First-principles data

Calculations on Pd12GeBi3 [P4/mmm, No. 123] with DFT (r2SCAN) yield an electrons per atom (filled shells, Bi 6s) of 1.7, a band centre from the Fermi level (filled shells, Bi 6s) of -11.52 eV, an electrons per atom (filled shells, Bi 6p) of 3.0 and a band centre from the Fermi level (filled shells, Bi 6p) of -4.74 eV.

Calculations on ordered Zr0.5Ti0.5CuSn2 [P4mm, No. 99] with DFT (r2SCAN) yield an electrons per atom (filled shells, Zr 4d) of 3.3, a band centre from the Fermi level (filled shells, Zr 4d) of -2.07 eV, an electrons per atom (filled shells, Ti 3d) of 3.0, a band centre from the Fermi level (filled shells, Ti 3d) of -1.46 eV, an electrons per atom (filled shells, Cu 3d) of 9.7 and a band centre from the Fermi level (filled shells, Cu 3d) of -3.32 eV.

With r2SCAN+rVV10, we obtain for Sn3P4 [R-3m] an electrons per atom (filled shells, Sn 5s) of 1.5, a band centre from the Fermi level (filled shells, Sn 5s) of -7.42 eV, an electrons per atom (filled shells, Sn 5p) of 2.2, a band centre from the Fermi level (filled shells, Sn 5p) of -4.56 eV, an electrons per atom (filled shells, P 3p) of 3.6 and a band centre from the Fermi level (filled shells, P 3p) of -4.11 eV.

With DFT (r2SCAN), we obtain for Au2Ag2Pt [P-1, No. 2] an electrons per atom (filled shells, Pt 5d) of 9.2, a band centre from the Fermi level (filled shells, Pt 5d) of -2.46 eV, an electrons per atom (filled shells, Ag 4d) of 9.9, a band centre from the Fermi level (filled shells, Ag 4d) of -4.51 eV, an electrons per atom (filled shells, Au 5d) of 9.8 and a band centre from the Fermi level (filled shells, Au 5d) of -4.26 eV.

With DFT (r2SCAN), we obtain for Zn3PtY3Si2 [P-62m, No. 189] an electrons per atom (filled shells, Y 4d) of 2.3, a band centre from the Fermi level (filled shells, Y 4d) of -2.48 eV, an electrons per atom (filled shells, Pt 5d) of 9.1, a band centre from the Fermi level (filled shells, Pt 5d) of -3.33 eV, an electrons per atom (filled shells, Zn 3d) of 10 and a band centre from the Fermi level (filled shells, Zn 3d) of -7.25 eV.

Calculations on CuPtIrZr [Pmmm, No. 47] with DFT (r2SCAN) yield an electrons per atom (filled shells, Zr 4d) of 3.0, a band centre from the Fermi level (filled shells, Zr 4d) of -4.05 eV, an electrons per atom (filled shells, Ir 5d) of 8.1, a band centre from the Fermi level (filled shells, Ir 5d) of -3.29 eV, an electrons per atom (filled shells, Pt 5d) of 8.9 and a band centre from the Fermi level (filled shells, Pt 5d) of -4.28 eV.

Calculations on CuCa2Ge6 [Amm2, No. 38] with DFT (r2SCAN) yield an electrons per atom (filled shells, Cu 3d) of 9.7, a band centre from the Fermi level (filled shells, Cu 3d) of -4.01 eV, an electrons per atom (filled shells, Ge 4s) of 1.5, a band centre from the Fermi level (filled shells, Ge 4s) of -8.40 eV, an electrons per atom (filled shells, Ge 4p) of 2.9 and a band centre from the Fermi level (filled shells, Ge 4p) of -3.07 eV.

With DFT (r2SCAN), we obtain for Os3UB2 [P6/mmm, No. 191] an electrons per atom (filled shells, U 6d) of 2.9, a band centre from the Fermi level (filled shells, U 6d) of -3.00 eV, an electrons per atom (filled shells, U 5f) of 2.8, a band centre from the Fermi level (filled shells, U 5f) of -1.20 eV, an electrons per atom (filled shells, Os 5d) of 6.8 and a band centre from the Fermi level (filled shells, Os 5d) of -3.29 eV.

With DFT (r2SCAN), we obtain for Mg14CaSb [Amm2, No. 38] an electrons per atom (filled shells, Sb 5s) of 1.9, a band centre from the Fermi level (filled shells, Sb 5s) of -9.67 eV, an electrons per atom (filled shells, Sb 5p) of 4.7 and a band centre from the Fermi level (filled shells, Sb 5p) of -3.15 eV.

With r2SCAN+U, we obtain for MgMnVP2O8F2 [P-1, No. 2] an electrons per atom (filled shells, Mn 3d) of 5.1, a band centre from the valence band top (filled shells, Mn 3d) of -2.68 eV, an electrons per atom (filled shells, V 3d) of 2.8, a band centre from the valence band top (filled shells, V 3d) of -4.32 eV, an electrons per atom (filled shells, P 3p) of 1.0 and a band centre from the valence band top (filled shells, P 3p) of -6.65 eV.

With DFT (r2SCAN), we obtain for GaIn3Mg [P-1, No. 2] an electrons per atom (filled shells, In 5s) of 1.3, a band centre from the Fermi level (filled shells, In 5s) of -4.90 eV, an electrons per atom (filled shells, In 5p) of 2.0, a band centre from the Fermi level (filled shells, In 5p) of -3.46 eV, an electrons per atom (filled shells, Ga 4s) of 1.3 and a band centre from the Fermi level (filled shells, Ga 4s) of -5.91 eV.

Calculations on C6H16N2S4W [P-1, No. 2] with r2SCAN+rVV10 yield an electrons per atom (filled shells, C 2p) of 3.0, a band centre from the valence band top (filled shells, C 2p) of -5.38 eV, an electrons per atom (filled shells, S 3p) of 4.6 and a band centre from the valence band top (filled shells, S 3p) of -1.58 eV.

With r2SCAN+U, we obtain for Pu2Cl3F2 [C2/m, No. 12] an electrons per atom (filled shells, Pu 6d) of 1.0, a band centre from the valence band top (filled shells, Pu 6d) of -6.45 eV, an electrons per atom (filled shells, Pu 5f) of 5.6, a band centre from the valence band top (filled shells, Pu 5f) of -1.33 eV, an electrons per atom (filled shells, Cl 3p) of 5.4 and a band centre from the valence band top (filled shells, Cl 3p) of -5.35 eV.

With DFT (r2SCAN), we obtain for kurgantaite SrCaB5O9Cl·H2O an electrons per atom (filled shells, H 1s) of 0.4, a band centre from the valence band top (filled shells, H 1s) of -7.19 eV, an electrons per atom (filled shells, B 2p) of 1.1, a band centre from the valence band top (filled shells, B 2p) of -5.15 eV, an electrons per atom (filled shells, O 2p) of 5.0 and a band centre from the valence band top (filled shells, O 2p) of -3.14 eV.

With DFT (r2SCAN), we obtain for InCoSc4 [Immm, No. 71] an electrons per atom (filled shells, In 5p) of 3.0 and a band centre from the Fermi level (filled shells, In 5p) of -1.69 eV.

Calculations on VY2B6 [P6/mmm, No. 191] with DFT (r2SCAN) yield an electrons per atom (filled shells, Y 4d) of 2.1, a band centre from the Fermi level (filled shells, Y 4d) of -3.60 eV, an electrons per atom (filled shells, V 3d) of 3.7, a band centre from the Fermi level (filled shells, V 3d) of -1.90 eV, an electrons per atom (filled shells, B 2p) of 2.5 and a band centre from the Fermi level (filled shells, B 2p) of -3.90 eV.